Calculated properties

With HSE06 hybrid DFT, we obtain for the Al interstitial in cubic CaF2 (remark: this charge state isn't settled) a nearest-neighbour distance dNN of Al (neighbour: F), charge +3 of 1.79 angstrom, a nearest-neighbour distance dNN of Al (neighbour: F), charge +1 of 1.94 angstrom, a nearest-neighbour distance dNN of Al (neighbour: F), charge -1 of 1.99 angstrom and a nearest-neighbour distance dNN of Al (neighbour: Ca), charge -4 of 2.55 angstrom.
Calculations on In-site Re in ZB InAs with r²SCAN+rVV10 with HSE06 band edges (remark: a charge may not be stable; this method missed its lab check) yield a q_max (stable charge states) of 2 e.
With B2GP-PLYP-D3(BJ)//ωB97X-D3(BJ), we obtain for the gas-phase ion-pair dissociation e⁻ + CrOF3 → CrF3⁺ + O⁻ + e⁻ (remark: not checked against measurements; spin-contaminated) a thermodynamic threshold energy at 0 K of 12.97 eV.
With HSE06 on r²SCAN geometries, we obtain for an O atom (bonded to 2 In and 1 Zn at 1.95 to 2.13 Å) in In-Zn-O in the amorphous phase (In:Zn at. ratio 1:2) (defect-free quenched configuration #1) (remark: such values missed their lab check; a learned potential made the glass) an oxygen-17 quadrupolar coupling C_Q of 4.11 MHz.
Calculations on substitutional Al on the Zr site with a paired O vacancy at the 180° domain boundary on the (010) plane in polar Pca2₁ ZrO2 (same tetragonal distortion in both domains, no polar-layer offset, q = +1, complex at nonpolar parent coordinates (0, 0, 0) and (-0.25, -0.25, 0.25), 3-coordinate O site, 54 Å² of DW per complex, DW motion without O leaving its cation tetrahedron) with LDA on r²SCAN+rVV10 geometries (remark: not checked against measurements; the wall slides freely from some places; uncorrected for its images' field, which can attract the wall) yield a ΔE‡ of the domain-wall step through the defect, easier direction of 0.013 eV, a migration barrier for the domain-wall step through the defect, harder direction of 0.471 eV, an overall energy barrier for the domain wall to pass the defect, easier direction of 1.165 eV and an overall barrier to wall passage through the defect, higher-barrier direction of 1.274 eV.
With DFT (PBEsol), we obtain for wurtzite Al0.67Sc0.33N with substitutional Zn (4.17% of cations) and substitutional O (4.17% of anions) (σ = 0, monodomain, single SQS configuration, Al30Sc16Zn2N46O2) (remark: not checked against measurements) a piezoelectric tensor element e33 of 3.08 C/m2, a piezoelectric tensor element e31 of -0.78 C/m2, a piezoelectric tensor element e15 of -0.24 C/m2 and a substrate-clamped piezoelectric coefficient (e31,f) of -3.16 C/m2.
With r²SCAN+rVV10, we obtain for a Cl atom (in Cl3Zr; bonded to Zr) of the adsorbed product of the step N-H* + ZrCl4 → N-ZrCl3* + HCl on β-Si3N4(0001) slab terminated by 6.0 NH2 and 6.0 NH per square nanometer of surface (adsorbate coverage of 0.67 per nm²) (remark: the product may have lower forms) a d_Cl-Zr of 2.46 angstrom and a z − z(top heavy atom of the adsorbate-free surface) of 1.7 angstrom.
With ωB97M-V//ωB97X-D3(BJ), we obtain for the gas-phase dissociative ionization e⁻ + GaCl3(py) → GaCl2(py) + Cl⁺ + 2 e⁻ (py: pyridine) (remark: not checked against measurements) a thermodynamic threshold energy at 0 K of 17.49 eV.
Calculations on a Ga atom (bonded to 4 O; 2.84 Å from the defect) at interstitial H (charge +1; as a hydroxyl; nearest metals Ga at 2.4 Å, Zn at 2.6 Å, In at 2.7 Å, Ga at 2.8 Å and In at 2.9 Å) in amorphous mixed oxide of indium, gallium and zinc in the atomic proportions 2:2:1 with r2SCAN meta-GGA (remark: such values missed their lab check; a learned potential made the glass) yield a C_Q(⁷¹Ga) of 23.2 MHz and an asymmetry ηQ of the quadrupole coupling tensor of 0.56.
Calculations on hydroxylated monoclinic HfO2(-111), with 2.3 terminal OH and 2.3 bridging OH per nm², after replacing 4.6 OH per nm² by F (cell area 1.31 nm²) with r²SCAN+rVV10 yield a shift of the vacuum level from the unmodified surface, relative to the potential deep in the slab of 0.36 eV.
Calculations on the reaction Mg* + 2 F* + TMEDA(g) → Mg vacancy + MgF2(TMEDA)(g) (TMEDA = tetramethylethylenediamine) at a top Mg atom (originally bonded to 5 F) on MgF2(110) (1.58 nm² cell) with ωB97M-V//r²SCAN+rVV10 (remark: not checked against measurements) yield an overall reaction energy per atom removed of 3.71 eV.
Calculations on dissociative ionization of gaseous FeCl(CO) to FeCl⁺ + CO + 2e⁻ by electron impact with PBE0-D3(BJ)//ωB97X-D3(BJ) (remark: not checked against measurements) yield a thermodynamic threshold energy at 0 K of 9.66 eV.
With r2SCAN meta-GGA, we obtain for V_O defect in the interface region of HfO2 on Si(001) (3.2 Å deep in a-HfO2 on the lower Si(001) face, interface 2, 3 Hf neighbours) (remark: one site in one model; not converged with the cell's size; a lower structure may be missing; the same calculation in HSE06 missed its lab check) an effective correlation energy U_eff at charge state +1 of 0.79 eV.
With HSE06 on r²SCAN+rVV10 geometries, we obtain for antipolar orthorhombic (Pbca) ZrO2 with Ti on 9.38% of the cation sites (stress-free, one quasi-random Zr29Ti3O64 cell) (remark: not checked against measurements) an energy relative to the polar o-phase (Pca2_1) of 6.9 meV per formula unit.
Calculations on the hcp-Ru (21-32) twin GB with r2SCAN meta-GGA yield a shortest Ru–Ru interatomic distance of 2.45 angstrom.
With ωB97M-V//r²SCAN+rVV10, we obtain for the reaction Si-H* + MoOCl4 → Si-Cl* + MoHOCl3 on (101) face of α-cristobalite (SiO2) bearing 4.9 silicon–hydrogen bonds per square nanometer (supercell area of 1.63 nm²) (remark: not checked against measurements) a reaction energy before product desorption, relative to the separated reactants of -1.01 eV, an E(separated products) − E(separated reactants) of -0.63 eV and a byproduct desorption energy, E_des of 0.38 eV.
Calculations on a Si atom (bonded to 2 O at 1.63 to 1.65 Å and 2 Si at 2.33 to 2.44 Å; 0.4 Å into the Si from the Si/SiO2 interface at the channel's lower face) in a stack of HfO2/SiO2/Si(001) stack with La doping in the dielectric with PBEsol ΔSCF on HSE06 geometries (remark: atoms' shifts narrowly missed their lab check; one small model of the interface; the frozen core made Si's shifts 12% too large in test molecules) yield a ΔBE(Si 2p) vs. the mean in the Si interior of 1.64 eV, a Si 2p binding energy shift without final-state screening, measured from the average line inside the silicon of 1.02 eV and a screening contribution to the Si 2p binding energy shift relative to the average in the interior of the Si layer of 0.62 eV.
Calculations on the reaction Si-O + H2O → Si-OH + H-O of one molecule with one Si-O bond in a-SiOCN (11 at.% H, Si40O40N18C10H14 supercell) (one 1.67 Å bond chosen for a low-energy final state, first coordination shell 3 O + 1 C around the attacked Si and 2 Si around the leaving O, whose bond angle is 172°) with transition-state theory on r²SCAN+rVV10 (remark: not checked against measurements; the glass is a bond-switching model; no tunnelling or back reaction) yield a base-10 logarithm of the ZPE-inclusive rate prefactor in s⁻¹ at 900 °C of 11.1.
Calculations on the Σ11 (77-1)/(-5-57)[1-10] asymmetric tilt grain boundary in diamond-cubic Si with r2SCAN meta-GGA (remark: a lower structure may exist; may depend on the cell's size) yield a r_void,max (void center to nearest nucleus) of 2.69 angstrom.
With LAK, we obtain for C14 WBe2 (P63/mmc) (r2SCAN structure) a ⟨vF⟩ of 4.66 ×10⁵ m/s.
With r²SCAN+rVV10, we obtain for a free-standing (100) film of 8 cation layers cut from anatase (I41/amd) TiO2 (2×1 cell, with 2 NH3 taken up on each face per 72 Å² cell) (remark: not checked against measurements) an average metal–NH2 bond length of surface μ_2-NH2 of 2.13 angstrom, a mean Bader charge qB of surface NH2 species shared by 2 metal centres of -0.51 e, a mean d(M–NH3) for surface NH3 bonded to 1 cation of 2.25 angstrom, a mean Bader charge of surface μ_1-NH3 of 0.09 e, an average surface M–O_2c bond length of 1.84 angstrom and an average Bader charge of 2-fold coordinated surface O of -1.06 e.
Calculations on the 24 In atoms in InGaZnO4 (amorphous, low density, 4.75 g/cm³) (defect-free quenched configuration #1) with r2SCAN meta-GGA (remark: such values missed their lab check, which had only other elements; a learned potential made the glass) yield an avg. ¹¹⁵In QCC magnitude (C_Q, all sites) of 266 MHz, a ¹¹⁵In QCC C_Q (mean magnitude over the 18 atoms with an oxygen coordination number of 5) of 267 MHz and a ¹¹⁵In QCC C_Q (mean magnitude over the 4 atoms with an oxygen coordination number of 6) of 237 MHz.
With transition-state theory on rev-vdW-DF2//r²SCAN+rVV10, we obtain for the reaction HfCp(NMe2)3 → Hf(C5H5)(NMe2)2* + NMe2* (HfCp(NMe2)3 = (cyclopentadienyl)tris(dimethylamido)hafnium) on clean Cu(111) surface (A = 0.88 nm², P = 10 Pa) (remark: this method missed its lab check on sticking probabilities; crowded by its periodic images) a decadic logarithm of the rate coefficient in s⁻¹ for reaction out of the adsorbed state at 250 °C of 6.1.
Calculations on an In atom (bonded to 6 O; 3.74 Å from the defect) at an O vacancy (charge 0; the missing O was bonded to 2 In and 2 Zn; nearest metals In at 2.0 Å, In at 2.2 Å, Zn at 2.6 Å, Zn at 3.1 Å and In at 3.7 Å) in amorphous mixed oxide of indium, gallium and zinc in the atomic proportions 2:1:2 with r2SCAN meta-GGA (remark: not checked against measurements; a learned potential made the glass; it may ionize in a larger cell; with the core hole its sign may differ) yield an initial-state chemical shift of the In 1s binding energy from its mean in the defect-free film of 0.16 eV and an initial-state ΔBE(In 1s) vs. the same atom without the defect of 0.17 eV.
With LAK on r²SCAN geometries, we obtain for an O atom (bonded to 2 In and 1 Ga at 1.85 to 2.26 Å) in amorphous In-Ga oxide (In:Ga = 3:1) (defect-free, quenched sample 3) (remark: such values missed their lab check; a learned potential made the glass) an oxygen-17 quadrupolar coupling C_Q of -2.89 MHz.
Calculations on a 3-atom Ta cluster on TiN(111), with a full layer of NH in the places of the next N (lowest form found, including any reaction with the surface) with r²SCAN+rVV10 (remark: this method missed its lab check; it reacts with the surface, and a lower structure may well be missing; an idealized termination) yield an Eb/n relative to isolated adatoms (positive = attractive) of -0.44 eV, a formation energy per atom relative to the bulk metal of 0.39 eV and an average energy per atom needed to remove all atoms of the cluster from the surface to vacuum as free atoms of 7.91 eV.
With r²SCAN-D4/SMD//B3LYP-D4, we obtain for the hydrolysis of the Si-Si bond in SiH(SiH3)(OH)-SiH3 (a cluster model of silicon) in aqueous solution (associative mechanism, in pure water, 3 extra water molecules treated explicitly) (remark: this method missed its lab check; in ωB97M-V/SMD it lies below a neighboring minimum, so is no barrier from that side) a G(TS1) − ΣG(isolated reactants) at 25 °C (Si–O bond formation and 2 H transfers) of 73.1 kJ mol⁻¹.
With HSE06 on r²SCAN geometries, we obtain for a Ga atom (bonded to 5 O; 2.49 Å from the defect) at interstitial H (charge +1; as a hydroxyl; nearest metals Ga at 2.3 Å, Ga at 2.3 Å, Ga at 2.5 Å, Ga at 2.9 Å and In at 3.2 Å) in In-Ga-O in the amorphous phase (In:Ga at. ratio 1:1) (remark: such values missed their lab check; a learned potential made the glass) a C_Q(⁷¹Ga) of 19.9 MHz.
Calculations on CH2CHCC_ad → CHCHCC_ad + H_ad on PtSi (011) (Si-terminated, axes b < a < c) with r²SCAN+rVV10//rev-vdW-DF2 (remark: the same calculation in rev-vdW-DF2 missed its lab check; the surface itself rearranges) yield an activation barrier relative to the adsorbed reactant of 1.15 eV.
With LAK on r²SCAN geometries, we obtain for InAs (F-43m) with Cd on 3.7% of the In sites (6.6×10²⁰ cm⁻³) (periodic array of neutral dopants, at the undoped r2SCAN+rVV10 lattice, no spin-orbit coupling) (remark: the same calculation in HSE06 missed its lab check) a calculated energy gap change of the dopant-free host with an equal number of holes in a homogeneous neutralizing background of 0.005 eV, an increase in the optical gap ΔEg,opt (undoped host, equal hole density in jellium) of 0.387 eV, an optical effective mass for the same hole doping modelled by a uniform neutralising background instead of dopants of 0.497 m_e and an unscreened plasma energy Ep of the host crystal with the same hole density compensated by jellium instead of dopant ions of 1.35 eV.
Calculations on N-site P in h-BN (#194) with DD-RSH-CAM yield a nearest-neighbour distance dNN of P (neighbour: B), charge -2 of 1.85 angstrom and a displacement of P from the lattice site in charge state -2 of 1.22 angstrom.
With r2SCAN meta-GGA, we obtain for an O atom (bonded to 4 In; 3.87 Å from the defect) at interstitial H (charge -1; as a hydroxyl; nearest metals Ga at 2.4 Å, In at 2.7 Å, In at 2.7 Å, In at 2.8 Å and In at 2.8 Å) in amorphous mixed oxide of indium, gallium and zinc in the atomic proportions 2:1:1 (remark: not checked against measurements; a learned potential made the glass; metals trap two of the electrons, and in HSE06 such forms are almost never as stable as charge +1; without the cell's charged background, about 0.2 eV higher per unit of positive charge; with the core hole its sign may differ) an initial-state chemical shift of the O 1s binding energy from its mean in the defect-free film of 0.11 eV and an initial-state ΔBE(O 1s) vs. the same atom without the defect of -0.29 eV.